First-principles data

| crystal | space group | system | theory | remark | result |
|---|---|---|---|---|---|
| Ru | P6_3/mmc | decohesion at a (0001) layer of selenium atoms substituting for ruthenium, Γ_Se = 3.95 nm⁻² (1 per 4 primitive 2D cells), cell charge q = 0, cleaved between atomic planes spaced by 2.13 Å | r²SCAN | - | traction (at a rigid opening of 2.2 Å) 5.77 GPa |
| Ir | Fm-3m | cleavage through a sheet of interstitial N in the (111) plane, 3.91 N per nm² or 1 per 4 primitive cells of the plane, neutral cell, cut between atomic planes 2.22 Å apart | r²SCAN | - | traction (at a rigid opening of 2.2 Å) 2.56 GPa |
| Ti2AlN | P6_3/mmc | decohesion between adjacent (0001) planes, MAX phase, separated at the Ti–Al interplanar gap (2.24 Å) | r²SCAN | r2SCAN probably overstates the clean faces' magnetism | traction (at a rigid opening of 0.15 Å) 13.1 GPa; traction (at a rigid opening of 0.3 Å) 21.6 GPa; traction (at a rigid opening of 0.45 Å) 26.4 GPa; traction (at a rigid opening of 0.6 Å) 28.6 GPa; traction (at a rigid opening of 0.7 Å) 29.0 GPa; traction (at a rigid opening of 0.8 Å) 28.6 GPa |
| Co | P6_3/mmc | decohesion between adjacent (11-20) planes, split where the atomic layer spacing is 1.23 Å | GGA-PBEsol | - | traction (at a rigid opening of 1.05 Å) 29.1 GPa; traction (at a rigid opening of 1.4 Å) 22.2 GPa; traction (at a rigid opening of 1.9 Å) 13.9 GPa; traction (at a rigid opening of 2.6 Å) 6.05 GPa; traction (at a rigid opening of 3.6 Å) 1.42 GPa |
| Cu | Fm-3m | decohesion at a (111) layer of bismuth atoms substituting for copper, Γ_Bi = 9.04 nm⁻² (1 per 2 primitive 2D cells), cell charge q = 0, cleaved between atomic planes spaced by 2.06 Å | r²SCAN | the guests by themselves already part the crystal | traction (at a rigid opening of 2.2 Å) 1.38 GPa |
| CoSi2 | Fm-3m | cleavage on the (210) plane, fluorite-type structure, cut between atomic planes 0.59 Å apart, with Co outermost on one side and Si on the other | r²SCAN | r2SCAN probably overstates the clean faces' magnetism | traction (at a rigid opening of 0.15 Å) 17.8 GPa; traction (at a rigid opening of 0.3 Å) 27.0 GPa; traction (at a rigid opening of 0.45 Å) 30.6 GPa; traction (at a rigid opening of 0.52 Å) 31.2 GPa; traction (at a rigid opening of 0.6 Å) 30.6 GPa; traction (at a rigid opening of 0.8 Å) 28.1 GPa |
| SrTiO3 | Pm-3m | decohesion between adjacent (111) planes, cubic perovskite, one atomic plane's atoms partitioned between the two cleaved sides, outermost O on one side and Sr plus O on the other | r²SCAN | in r2SCAN the structure is unstable, or nearly so, even before it's strained; this cut was chosen for its relaxed work, and a flat one may break fewer bonds | traction (at a rigid opening of 0.15 Å) 18.5 GPa; traction (at a rigid opening of 0.3 Å) 29.3 GPa; traction (at a rigid opening of 0.45 Å) 34.3 GPa; traction (at a rigid opening of 0.6 Å) 35.2 GPa; traction (at a rigid opening of 0.8 Å) 33.0 GPa; traction (at a rigid opening of 1.05 Å) 27.9 GPa |
| SrO | Fm-3m | cleavage on the (111) plane, cut between atomic planes 1.49 Å apart, with Sr outermost on one side and O on the other | r²SCAN | - | traction (at a rigid opening of 0.15 Å) 12.6 GPa; traction (at a rigid opening of 0.3 Å) 22.9 GPa; traction (at a rigid opening of 0.45 Å) 30.9 GPa; traction (at a rigid opening of 0.6 Å) 36.6 GPa; traction (at a rigid opening of 0.8 Å) 41.0 GPa; traction (at a rigid opening of 0.98 Å) 42.2 GPa |
| BaSnO3 | Pm-3m | cleavage on the (110) plane, cubic perovskite structure, a cut that shares one atomic plane's atoms between the two sides, with O outermost on both sides | r²SCAN | this cut was chosen for its relaxed work, and a flat one may break fewer bonds | traction (at a rigid opening of 0.15 Å) 15.0 GPa; traction (at a rigid opening of 0.3 Å) 22.7 GPa; traction (at a rigid opening of 0.45 Å) 25.7 GPa; traction (at a rigid opening of 0.53 Å) 26.1 GPa; traction (at a rigid opening of 0.6 Å) 25.8 GPa; traction (at a rigid opening of 0.8 Å) 23.8 GPa |
| AlN | P6_3mc | decohesion at a (10-10) layer of calcium atoms substituting for aluminum, wurtzite, 1.62 Ca atoms/nm² (1 per 4 primitive surface cells), charge-neutral supercell, cleaved across an interlayer spacing of 1.79 Å, both faces terminated by Al and N | r²SCAN | - | traction (at a rigid opening of 0.25 Å) 34.8 GPa; traction (at a rigid opening of 0.45 Å) 40.4 GPa; traction (at a rigid opening of 0.65 Å) 38.2 GPa; traction (at a rigid opening of 0.9 Å) 31.4 GPa; traction (at a rigid opening of 1.4 Å) 17.5 GPa; traction (at a rigid opening of 2.2 Å) 5.64 GPa |
| TiSi2 | Cmcm | decohesion between adjacent (001) planes, C49-type cell (a < c < b), separation between atomic layers spaced 1.78 Å, both cleaved surfaces exposing Ti and Si | r²SCAN | - | traction (at a rigid opening of 1.05 Å) 15.5 GPa; traction (at a rigid opening of 1.4 Å) 6.65 GPa; traction (at a rigid opening of 1.9 Å) 2.88 GPa; traction (at a rigid opening of 2.6 Å) 1.46 GPa; traction (at a rigid opening of 3.6 Å) 0.61 GPa |
| Zr | P63/mmc | cleavage on the (10-10) plane, cut between atomic planes 1.87 Å apart | r²SCAN | r2SCAN probably overstates the clean faces' magnetism | traction (at a rigid opening of 1.4 Å) 14.3 GPa; traction (at a rigid opening of 1.9 Å) 10.2 GPa; traction (at a rigid opening of 2.6 Å) 5.66 GPa; traction (at a rigid opening of 3.6 Å) 1.66 GPa |
| MoSi2 | I4/mmm | decohesion at a (001) layer of scandium atoms substituting for molybdenum, C11b structure, 2.44 Sc per nm² or 1 per 4 primitive cells of the plane, charge-neutral cell, cleaved between atomic planes 1.33 Å apart, Si-terminated on both sides | r²SCAN | - | traction (at a rigid opening of 0.25 Å) 25.0 GPa; traction (at a rigid opening of 0.45 Å) 31.6 GPa; traction (at a rigid opening of 0.57 Å) 32.5 GPa; traction (at a rigid opening of 0.65 Å) 32.2 GPa; traction (at a rigid opening of 0.9 Å) 28.7 GPa; traction (at a rigid opening of 1.4 Å) 16.3 GPa |